- MgO, H–Li defect pair (H_i–Li_Mg), charge 0, Cs symmetry, local vibrational mode: the highest of 2, mainly a stretch of O-H: r2SCAN meta-GGA (remark: rough, as the stretch pulls hard on its neighbours) harmonic frequency shift on replacing the defect's hydrogen with deuterium -951.0 cm^-1, ν(H)/ν(D) (harmonic, H → D at the defect) 1.373, ¹⁶O → ¹⁸O isotope shift of the harmonic frequency for an O atom 0.97 Å from the defect H atom -11.7 cm^-1
- a shorted capacitor of wurtzite Al0.67Sc0.33N (0001) between Ti-ended TiN(111) electrodes, 8 cation planes thick, ordered alloy with zigzag chains of the rarer cation, rock-salt TiN strained to fit the film, abrupt single-domain model, with Mo in place of the metal of the electrode's first plane at its top interface, at the top electrode: PBEsol with a finer k-mesh on r2SCAN+rVV10 geometries (remark: the same calculation in r2SCAN+rVV10 missed its lab check; the electrode is strained by up to 5.6%; an electrode reconstructed; includes any change in the interface's bonding) change in the interfacial barrier E_C − E_F on ferroelectric switching (P away from minus toward the electrode) -0.74 eV